With RPBE, we obtain for an I_{i} center in cubic Ni (nickel) (Fm-3m) (ferromagnetic, other low-energy site, I kicks out a host Ni atom and occupies its site, I coordinated by 12 Ni, host Ni displaced off lattice sites, 0.36 Å from the nearest ideal Ni site) a closest I-Ni contact of 2.32 Å.